With GGA-PBEsol, we obtain for Mg3Sb (space group Pm-3m, cubic) a formation energy of -0.19 eV per atom. Calculations on TaSi2C3 (space group P3m1, trigonal) with LDA (remark: doubtful: it includes the strain energy of another functional's geometry) yield a formation energy of -0.07 eV per atom.